First-principles data

We ran r2SCAN+rVV10 on Ru3Te5 [C2/c] and found that its density ρ is 8.96 g/cm3, its decomposition energy (negative if stable) is 135 meV per atom and its cohesive energy is 4.33 eV/atom.
When Mg3Rh2Sb4 [R3] is calculated with r2SCAN+rVV10, the density ρ is 6.31 g/cm3, the decomposition energy (negative if stable) is 89 meV per atom, the cohesive energy is 3.59 eV/atom and the DOS at the Fermi level is 0.43 per eV per atom.
When BiFeInTe4 [P-1] is calculated with r2SCAN+rVV10, the density ρ is 6.64 g/cm3, the decomposition energy (negative if stable) is 28 meV per atom and the cohesive energy is 3.12 eV/atom.
We ran r²SCAN on Y3BO3N2 [Pmmm] and found that its density ρ is 3.94 g/cm3, its decomposition energy (negative if stable) is 218 meV per atom and its cohesive energy is 6.75 eV/atom.